First-principles data

Crystal & Symmetry & System & Functional & Remark & Result & measured \\
\hline
vanadium nickel antimonide (VNi₁₂Sb₃) & P4/mmm, No. 123 & - & DFT-PBEsol & - & formation energy -0.2 eV per atom & - \\
sodium lithium chromium oxide (NaLi₂CrO₄) & I4̄2m, No. 121 & - & r2SCAN+rVV10 & - & largest spin moment on one atom 0.838 μB & - \\
platinum lead bismuth iodide (PtPbBi₆I₁₂) & R3̄, No. 148 & Br_I (3-fold site), sublattice concentration 1/24 & DFT (LDA) & doubtful: it includes the strain energy of another functional's geometry & substitution energy -0.2 eV & - \\
Ca-Cu-Ga compound Ca₃Cu₄Ga₄ & I4̄3m, No. 217 & (001) face, t_film = 11.1 Å & DFT (LDA) & doubtful: it includes the strain energy of another functional's geometry & surface energy 1.4 J/m² & - \\
InAl2N3 & Cc & - & PET-OMat-S (machine-learned potential) & - & volume 12 Å³ per atom & - \\
Ba-Pd-In compound BaPdIn & C2/m, No. 12 & (010) face, t_film = 9.5 Å & hybrid DFT (HSE06) & - & density of states within about 0.2 eV of the Fermi level 0.583 states/eV per atom & - \\
chalcopyrite CuAlS₂ & I4̄2d, No. 122 & - & hybrid DFT (HSE06) & - & theoretical widest gap near the Fermi level 3.160 eV; theoretical gap between filled and empty levels 3.160 eV & band gap 3.49 eV (chalcopyrite) \\
HfFe2Ge & Fm-3m & neutral Fe vacancy, 32-atom cell & DFT (r2SCAN) & doubtful & net spin moment of the cell 4 μB; largest spin moment on one atom 2.627 μB & - \\
Mn2AlB2 & P4/mbm & Ti substituting for Mn, 1 in 12 & DFT (r2SCAN) & doubtful: it includes the strain energy of another functional's geometry & substitution energy -0.5 eV & - \\
Mg-Zn-Ga compound Mg₅ZnGa₂ & P6₃/mmc, No. 194 & Li_Zn, sublattice concentration 1/6 & WC & doubtful: it includes the strain energy of another functional's geometry & substitution energy -0.1 eV & - \\
lanthanum iron germanide (LaFe₃Ge₂) & P6₃/mmc, No. 194 & As_Ge, sublattice concentration 1/12 & PBEsol+DMFT & - & largest lasting moment of a d shell in the paramagnet 2.377 μB; largest instantaneous moment of a d shell 2.640 μB & - \\
Nb2WSe4S2 & Cm & - & rVV10 & doubtful: the cell and its end members may not have kept one structure & energy of mixing from Nb2WSe6 and Nb2WS6 in the C2/m structure -7.745 meV/atom & - \\
Ga4Se3S & Pmc21 & sheet, 1 layer & rVV10 & - & cleavage energy 0.3 J/m² & - \\
Mo-W-Pt compound MoW₃Pt₄ & Fmm2, No. 42 & - & DFT (r2SCAN) & - & volume 15 Å³ per atom & - \\
ZrTe & - & Se substituting for Te in a sheet, 1 in 18 & hybrid DFT (HSE06) & doubtful & substitution energy -0.7 eV & - \\
Mg3 S5 Se3 Zn5 & P3m1, No. 156 & - & hybrid DFT (HSE06) & - & theoretical widest gap near the Fermi level 2.650 eV; theoretical gap between filled and empty levels 2.650 eV & - \\
LaYAg2 & P4/mmm & (110) surface, 10.3 Å film & hybrid DFT (HSE06) & doubtful: it includes the strain energy of another functional's geometry & surface energy 0.9 J/m² & - \\
magnesium aluminum titanium oxide (MgAl₂TiO₆) & R3, No. 146 & S_O (site 1 of 2), sublattice concentration 1/24 & DFT (r2SCAN) & doubtful: the cell isn't fully relaxed & substitution energy 5.5 eV & - \\
AgAu5In2 & C2 & - & DFT (r2SCAN) & doubtful & density of states within about 0.4 eV of the Fermi level 0.315 states/eV per atom & - \\
C5 Si4 Ta1 & P3m1, No. 156 & Bi_Ta, sublattice concentration 1/4 & DFT (r2SCAN) & - & lattice constant a 3.128 Å; lattice constant c 13.35 Å; mean distance from the doped site to its 4 nearest neighbours 2.396 Å; change in volume per atom 1.770 % & - \\
Pt-Ag compound Pt₇Ag₅ & P2/m, No. 10 & (100) face, t_film = 11.9 Å & hybrid DFT (HSE06) & - & theoretical band gap 0.0 eV & - \\
Y-Hf-Rh compound Y₄HfRh₅ & P4/mmm, No. 123 & (110) face, t_film = 9.4 Å & DFT (r2SCAN) & - & surface energy 1.4 J/m² & - \\
chromium manganese silicide (CrMn₂Si) & P4/mmm, No. 123 & Vac_Si⁰, supercell of 32 atoms & AM05 & - & density of states within about 0.4 eV of the Fermi level 0.929 states/eV per atom & - \\
calcium nickel zinc antimonide (Ca₃Ni₂Zn₂Sb₄) & P3̄m1, No. 164 & Vac_Sb⁰ (4-fold site), supercell of 33 atoms & DFT-PBEsol & - & density of states within about 0.4 eV of the Fermi level 0.492 states/eV per atom & - \\